First-principles data

At the LAK with a full core hole on r2SCAN geometries level, the O atom (of those within 4 Å) whose 1s level changes most at an O vacancy (charge 0) in amorphous In2O3 (remark: such values missed their lab check; a learned potential made the glass; most sites may ionize in a larger cell; some sites aren't minima in HSE06; some sites include a lasting rearrangement of the glass) shows a shift of the centroid of the O K-edge absorption (relative to the same atom without the defect, mean over 21 sites) of -0.04 eV, a shift of the centroid of the O K-edge absorption (relative to the same atom without the defect, lowest of 21 sites) of -0.41 eV, a shift of the centroid of the O K-edge absorption (relative to the same atom without the defect, highest of 21 sites) of 0.48 eV, a scatter (1σ) of the shift of the centroid of the O K-edge absorption (over 21 sites) of 0.21 eV, a shift of the centroid of the O K-edge absorption (relative to the same atom without the defect, mean over the 8 sites where it's bonded to 3 In) of -0.03 eV and a shift of the centroid of the O K-edge absorption (relative to the same atom without the defect, mean over the 13 sites where it's bonded to 4 In) of -0.04 eV.
At the r2SCAN with half a core hole level, a hydroxyl's O at interstitial H (charge +1) in InGaZnO4 (amorphous, quench rate = 270 K/ps) (remark: such values missed their lab check; a learned potential made the glass; some sites include a lasting rearrangement of the glass) shows a shift of the centroid of the O K-edge absorption (relative to the same atom without the defect, mean over the 6 sites where it's bonded to 1 In, 1 Ga and 1 Zn) of 1.56 eV and a shift of the centroid of the O K-edge absorption (relative to the same atom without the defect, mean over the 6 sites where it's bonded to 1 In and 2 Zn) of 1.29 eV.